Calculated properties

We ran GGA-PBEsol on the band of the rock of NH2 bonded to Si (one mode per cell) at the reacting site before the step N-HfCl3* + NH3 → N-HfCl2(NH2)* + HCl (earlier: HfCl4 binds at N-H and loses Cl as HCl) on β-Si3N4(0001) functionalized with NH2 at 6.0/nm² and NH at 6.0/nm² (1.5 nm² surface cell) (remark: not checked against measurements; less sure, as it couples to atoms that were held; rough, from few k-points) and found that its total in-plane IR intensity per cell (both components added) is 210 km/mol.